Simulation summary

- orthorhombic perovskite NdRuO₃: r2SCAN volume 12.2 Å³ per atom
- hexagonal ZnBe₃Te₄ (zinc beryllium telluride) (space group P6₃mc): r²SCAN+rVV10 volume 23.8 Å³ per atom
- monoclinic PdPtBi₂Sb₂ (palladium platinum bismuth antimonide) (space group P2₁): r2SCAN volume 24.5 Å³ per atom
- La4Y2O9 (space group C2/m): r2SCAN volume 15.4 Å³ per atom
- In3TeSe3 (space group R-3): r²SCAN+rVV10 volume 29.6 Å³ per atom
- tetragonal Cs₂Cd₆S₇ (cesium cadmium sulfide) (space group P4₂nm): r²SCAN+rVV10 volume 26.9 Å³ per atom
- orthorhombic intermetallic SrNi₇In₆ (space group Ibam), nonmagnetic calculation: r2SCAN volume 16.9 Å³ per atom
- ScRh3Ge2 (space group P6mm): r2SCAN volume 16.4 Å³ per atom
- orthorhombic CsLaTe₂ (cesium lanthanum telluride) (space group Pmmn): r²SCAN+rVV10 volume 42.6 Å³ per atom
- cubic intermetallic Zr₆PtCd (space group Pm-3): r2SCAN volume 21.1 Å³ per atom
- Rh2Mo3O12 (space group R-3): r²SCAN+U volume 16.8 Å³ per atom
- rhombohedral InAlSbAs (space group R3m): r²SCAN+rVV10 volume 28.5 Å³ per atom